First-principles data

Q: What does r2SCAN+rVV10 give for ordered FeTe0.75S0.25 in P4mm?
A: The valence-band hole effective mass within the ab plane is 0.84 mₑ.

Q: What does r²SCAN give for AlLi3Sb2 in Ibam?
A: The hole effective mass along the c axis is 0.27 mₑ, the mh* (∥ a) is 0.42 mₑ and the effective hole mass parallel to b is 0.85 mₑ.

Task: estimate the r²SCAN result for ordered Ba0.5Sr0.5V2N4 in P-31m.
Answer: valence-band hole effective mass within the ab plane 1.5 mₑ and hole effective mass along the c axis 13 mₑ

Task: estimate the r2SCAN+rVV10 result for AlCl3 in C2/m.
Answer: hole mass 3° off [101] 1.2 mₑ, effective hole mass parallel to b 2.4 mₑ and m*h (∥ [10−1]) 3.5 mₑ

Q: What does r²SCAN give for scheelite-type LuVO4 in I41/a?
A: The valence-band hole effective mass within the ab plane is 2.3 mₑ and the hole effective mass along the c axis is 12 mₑ.

Task: estimate the r²SCAN result for Cu2LuTmO2Se2 in P4mm.
Answer: valence-band hole effective mass within the ab plane 0.59 mₑ and hole effective mass along the c axis 3.1 mₑ

Q: What does r²SCAN give for IrSiSe in P2_1/c?
A: The effective hole mass parallel to b is 0.30 mₑ, the mh* (8° from c) is 0.31 mₑ and the hole effective mass at 8° from the normal to the bc plane is 1.6 mₑ.

Q: What does r2SCAN+U+rVV10 give for NiSb2F8·6H2O in P2_1/c?
A: The effective hole mass parallel to b is 15 mₑ and the hole mass 12° off [10−1] is 38 mₑ.

Task: estimate the r2SCAN+rVV10 result for Sr2O3H2 in P-3m1.
Answer: valence-band hole effective mass within the ab plane 3.6 mₑ and hole effective mass along the c axis 47 mₑ

Q: What does r2SCAN+rVV10 give for SrCsAsBr6 in P312?
A: The valence-band hole effective mass within the ab plane is 24 mₑ and the hole effective mass along the c axis is 8.9 mₑ.

Q: What does r²SCAN give for MgCaOS in Pca2_1?
A: The hole effective mass along the c axis is 0.70 mₑ, the mh* (∥ a) is 0.77 mₑ and the effective hole mass parallel to b is 42 mₑ.

Q: What does r²SCAN give for SrSiF6 in R-3m?
A: The valence-band hole effective mass within the ab plane is 2.2 mₑ and the hole effective mass along the c axis is 7.9 mₑ.

Task: estimate the r2SCAN+rVV10 result for AuYBaTe2Se in Cmcm.
Answer: mh* (∥ a) 0.20 mₑ, effective hole mass parallel to b 0.58 mₑ and hole effective mass along the c axis 1.1 mₑ

Q: What does r2SCAN+rVV10 give for C12H12N2O2 in C2/c?
A: The mh* (∥ a) is 5.0 mₑ and the effective hole mass parallel to b is 7.5 mₑ.

Task: estimate the r2SCAN+rVV10 result for C2H4O2N2 in P2_1/c.
Answer: hole effective mass perpendicular to the ab plane 1.6 mₑ, effective hole mass parallel to b 3.5 mₑ and mh* (∥ a) 11 mₑ

Q: What does r2SCAN+rVV10 give for Sn2CaGeTe4 in P2/m?
A: The mh* (∥ a) is 0.31 mₑ, the effective hole mass parallel to b is 0.37 mₑ and the hole effective mass perpendicular to the ab plane is 0.41 mₑ.

Q: What does r2SCAN+U give for MnZr4(PO4)6 in R-3?
A: The valence-band hole effective mass within the ab plane is 5.4 mₑ and the hole effective mass along the c axis is 3.9 mₑ.

Q: What does r2SCAN+U give for CoP2O6 in C2/c?
A: The effective hole mass parallel to b is 9.9 mₑ and the mh* (5° from c) is 15 mₑ.

Q: What does r2SCAN+rVV10 give for Bi2Sr3Na3P in P-62m?
A: The valence-band hole effective mass within the ab plane is 1.9 mₑ and the hole effective mass along the c axis is 0.12 mₑ.

Q: What does r2SCAN+U give for NiLiK3O4 in C2/c?
A: The hole effective mass at 6° from the normal to the bc plane is 5.0 mₑ and the mh* (6° from c) is 29 mₑ.

Q: What does r2SCAN+U give for Fe3Cr2SbP6O24 in P1?
A: The hole mass 6° off [101] is 3.5 mₑ and the hole mass 14° off [10−1] is 33 mₑ.

Q: What does r2SCAN+U give for PdCoAgO4 in Imma?
A: The effective hole mass parallel to b is 4.0 mₑ, the mh* (∥ a) is 6.9 mₑ and the hole effective mass along the c axis is 8.0 mₑ.

Task: estimate the r2SCAN+rVV10 result for HgCs6Br5 in C2/m.
Answer: mh* (∥ a) 5.2 mₑ and effective hole mass parallel to b 30 mₑ

Q: What does r²SCAN give for PaBa2RbO5 in Immm?
A: The hole effective mass along the c axis is 1.2 mₑ, the effective hole mass parallel to b is 2.1 mₑ and the mh* (∥ a) is 3.5 mₑ.